DFT results

According to r2SCAN+rVV10, La substituting for Ba in BaSrGe2 (Pmc21) (1 in 8) has a substitution energy of -0.21 eV.
According to LDA, substitutional tantalum on the zirconium site in Zr2IrNi3Si4 (P-4m2, tetragonal) (substitution level 1/8) (remark: doubtful: it includes the strain energy of another functional's geometry) has a substitution energy of 1.99 eV.
According to HSE06, substitutional arsenic on the nitrogen site in Sr2RhPtN (P4/mmm, tetragonal) (substitution level 1/6) has a substitution energy of 1.62 eV.
According to OFR2, substitutional silver on the molybdenum site in MoIr3 (P6_3/mmc, hexagonal) (substitution level 1/6) (remark: doubtful: it includes the strain energy of another functional's geometry) has a substitution energy of 2.50 eV.
According to MACE-MPA-0 (machine-learned potential), substitutional zinc on the palladium site (site 2 of 4) in MgHf2Pd9 (P4/mmm, tetragonal) (substitution level 1/18) has a substitution energy of 0.73 eV.
At the HSE06 level, substitutional molybdenum on the zirconium site in Hf3Zr3IrSb2 (P31m, trigonal) (substitution level 1/9) shows a substitution energy of 2.07 eV.
At the LDA level, substitutional aluminum on the magnesium site (site 1 of 3) in Mg3Ga2SnO8 (Cm, monoclinic) (substitution level 1/6) (remark: doubtful: it includes the strain energy of another functional's geometry) shows a substitution energy of -0.74 eV.
At the r²SCAN level, substitutional phosphorus on the oxygen site (site 1 of 2) in Rh2O3(II) (substitution level 1/24) shows a substitution energy of 2.54 eV.
At the PBEsol level, substitutional tin on the antimony site in Sc4AsSbBi2 (P2/m, monoclinic) (substitution level 1/4) shows a substitution energy of 1.03 eV.
According to WC, substitutional strontium on the yttrium site in Y2WO6 (P4_2/mnm, tetragonal) (substitution level 1/8) (remark: doubtful: it includes the strain energy of another functional's geometry) has a substitution energy of 3.91 eV.
According to PET-MAD-S 1.6 (machine-learned potential), Ge substituting for In in Zr5InPb3 (P63/mcm) (1 in 4) has a substitution energy of -1.35 eV.
At the PET-OMat-S (machine-learned potential) level, substitutional sulfur on the bromine site in CsGeBiBr6 (P312, trigonal) (substitution level 1/18) shows a substitution energy of 1.56 eV.
According to HSE06, substitutional tin on the zinc site in wurtzite-derived Zn2PN3 (substitution level 1/12) has a substitution energy of 4.07 eV.
At the r²SCAN level, substitutional arsenic on the phosphorus site in rock salt InP (Fm-3m, cubic) (substitution level 1/27) shows a substitution energy of -0.08 eV.
According to PET-MAD-S 1.6 (machine-learned potential), substitutional aluminum on the niobium site (site 1 of 2) in NbSe2 (P6_3/mmc, hexagonal) (substitution level 1/12) (remark: doubtful: it includes the strain energy of another functional's geometry) has a substitution energy of 1.11 eV.
At the optB88-vdW level, substitutional silicon on the platinum site in Pt2Al3 (P-3m1, trigonal) (substitution level 1/18) (remark: doubtful: it includes the strain energy of another functional's geometry) shows a substitution energy of 3.56 eV.
According to HSE06, substitutional antimony on the selenium site in NiCo2Se4 (I4_1/amd, tetragonal) (substitution level 1/16) (remark: doubtful: it includes the strain energy of another functional's geometry) has a substitution energy of 1.02 eV.
At the r2SCAN+rVV10 level, substitutional sulfur on the selenium site (site 2 of 2) in Ge3Se2Te (P3m1, trigonal) (substitution level 1/8) shows a substitution energy of -0.07 eV.
According to HSE06+D3(BJ), substitutional chlorine on the sulfur site in ZrSSe (P6_3mc, hexagonal) (substitution level 1/8) (remark: doubtful: it includes the strain energy of another functional's geometry) has a substitution energy of 0.10 eV.
At the LDA level, substitutional aluminum on the zinc site (next to 3 S and 1 Te) in Cd2Zn2S3Te (Pm, monoclinic) (substitution level 1/8) shows a substitution energy of 0.44 eV.
According to PBEsol, substitutional copper on the platinum site in PtCoO2 delafossite (substitution level 1/7) has a substitution energy of 0.17 eV.
According to LDA, substitutional silver on the magnesium site in CaMgIn (I4/mmm, tetragonal) (substitution level 1/10) (remark: doubtful: it includes the strain energy of another functional's geometry) has a substitution energy of -0.23 eV.
At the HSE06+D3(BJ) level, Lu substituting for Sc in ScHCl (R-3m) (1 in 8) shows a substitution energy of 0.09 eV.
At the PET-OMat-S (machine-learned potential) level, substitutional cobalt on the rhodium site (14-fold site) in Rh3NiAl4 (P4/mmm, tetragonal) (substitution level 1/12) shows a substitution energy of 1.06 eV.
At the r²SCAN level, Eu substituting for Sr in Sr2Ag4ZnSn3 (C222) (1 in 6) shows a substitution energy of -0.08 eV.
According to PBEsol, Pt substituting for Ag (next to 12 Ag) in Ag3Cu2 (R-3m) (1 in 21) has a substitution energy of -0.10 eV.
At the SevenNet-0 (machine-learned potential) level, substitutional zirconium on the lanthanum site in La3Pd2CuAl3 (P31m, trigonal) (substitution level 1/9) shows a substitution energy of 0.36 eV.
According to AM05, substitutional aluminum on the germanium site in LaPtGeSi (P2_1/m, monoclinic) (substitution level 1/8) (remark: doubtful: it includes the strain energy of another functional's geometry) has a substitution energy of 0.35 eV.
According to LDA, substitutional germanium on the silicon site in Ti3SiN2 (P6_3/mmc, hexagonal) (substitution level 1/8) (remark: doubtful: it includes the strain energy of another functional's geometry) has a substitution energy of 0.12 eV.
According to HSE06, substitutional silicon on the arsenic site (site 1 of 4) in Ga2AlAs2Sb (P3m1, trigonal) (substitution level 1/12) has a substitution energy of 1.57 eV.
According to PBEsol, substitutional iron on the silicon site (site 2 of 2) in 4H-SiC (substitution level 1/16) has a substitution energy of 3.52 eV.
According to MACE-MPA-0 (machine-learned potential), substitutional bromine on the copper site in CuBC4N4 (P-43m, cubic) (substitution level 1/4) has a substitution energy of 2.73 eV.